DFT results

crystal  space group  functional  remark  directionally averaged hole effective mass (harmonic mean) [m0]
hexagonal Na3Sr3AsSb2  P-62m  r2SCAN+D4+SOC  -  0.290
monoclinic Sr2La2O2Te3  C2/m  r2SCAN+D4  -  0.431
monoclinic BaCaN12  Pm  GGA-PBEsol  doubtful  5.249
NaTl2AlF6  Fm-3m  r²SCAN  -  1.125